Computed values

| compound | symmetry | functional | energy of mixing from Ti3TlN and Ti3AlN in the Pm-3m structure [meV/atom] |
|---|---|---|---|
| Ti6AlTlN2 | Fm-3m | LAK | 15.43 |